Computed values

## K2Li4PSb in #25
r2SCAN meta-GGA results
average volume per atom: 25 Å³/atom

## B4N3P in #8
GW (G0W0@r2SCAN) results
calculated band-gap energy: 2.0 eV